First-principles data

| formula | space group | system | experimental value | functional | remark | result |
|---|---|---|---|---|---|---|
| CoHO2 | R3m, no. 160 | - | - | GGA-PBEsol | - | magnetic moment 0.00 μ_B/atom |
| MgNi5 | F-43m, no. 216 | - | - | r²SCAN | - | volumetric mass density 7.39 g/cm3; ΔE vs. competing phases 123 meV per atom; cohesive energy (E_coh) 4.12 eV atom⁻¹; total DOS at the Fermi energy 1.14 per eV per atom |
| chalcopyrite CuGaSe2 | I-42d, no. 122 | - | formation enthalpy = -316.6 kJ/mol | HSE06 | - | ΔHf -0.64 eV atom⁻¹ |
| Mn2Re | Cmcm, no. 63 | - | - | GGA-PBE | - | magnetic moment 0.00 μ_B/atom |
| F4LiMn | P2_1/c, no. 14 | - | - | r2SCAN+U+rVV10 | the magnetic order is undecided | maximum on-site magnetic moment 3.28 Bohr magnetons; magnetization 0.72 T; energetic preference for ferromagnetism over the lowest-lying alternative ordering 0.0 meV per magnetic atom |
| B4C5Ta6Zr | P-6m2, no. 187 | - | - | r²SCAN | - | ΔHf -0.75 eV atom⁻¹ |
| ordered SnSe0.5S1.5 | Pm, no. 6 | - | - | r2SCAN+rVV10 | - | mean atomic volume 23.9 A^3/atom |
| BiCuS2 | Cmc2_1, no. 36 | - | BiCuS2 (emplectite, Pnma): density = 6.38 g/cm³ (298 K) | r²SCAN | - | volumetric mass density 6.26 g/cm3; ΔE vs. competing phases 17 meV per atom; cohesive energy (E_coh) 3.36 eV atom⁻¹ |
| CuP3Rb2S9 | Cc, no. 9 | - | - | r²SCAN | - | magnetic moment 0.00 μ_B/atom |
| Fe2O3 | R-3, no. 148 | transition: Curie | Fe2O3 (α, R-3c): Curie-Weiss temperature = -2940 K (from susceptibility well above the Néel temperature) | PBE linear response | - | Curie-Weiss temperature from linear response -1738 K |
| VReGe2As2 | P21/m | - | - | r²SCAN | - | ΔHf -0.20 eV atom⁻¹ |
| AgO | Pm-3m, no. 221 | - | AgO (P21/c): density = 7.5 g/cm³ (298 K) | GGA-PBE | - | volumetric mass density 7.51 g/cm3; ΔE vs. competing phases 272 meV per atom; cohesive energy (E_coh) 2.65 eV atom⁻¹; total DOS at the Fermi energy 0.66 per eV per atom |